formula; case; method; remark; lower bound on the uptake rate on Pt(111) relative to that on Si₃N₄ at 250 °C, as log10; lower bound on the uptake rate on Pt(111) relative to that on Si₃N₄ at 400 °C, as log10; lower bound on the uptake rate on Pt(111) relative to that on Si₃N₄ at 550 °C, as log10; upper bound of log_10(r_Pt(111)/r_Si₃N₄), r = uptake rate, at 250 °C; upper bound of log_10(r_Pt(111)/r_Si₃N₄), r = uptake rate, at 400 °C; upper bound of log_10(r_Pt(111)/r_Si₃N₄), r = uptake rate, at 550 °C
adsorbate-free Pt(111) against non-crystalline Si₃N₄ with 4.3 NH₂ and 4.3 NH per square nanometre; initial uptake of MoF6 with no inhibitor, precursor at 10 Pa; transition-state theory on optB88-vdW//r2SCAN+rVV10 (no better than guessing on published processes); "r2SCAN+rVV10 missed its lab check on sticking probabilities; first steps on ideal surfaces, not a film's selectivity; one patch of a glass that a learned potential made; the limits are for a further step that takes 1 s or no time; the slab has a lower form; this approach missed its lab check on selectivity; uptake on Pt(111) may be too high"; -18.4; -16.1; -15.8; -7.5; -4.9; -3.4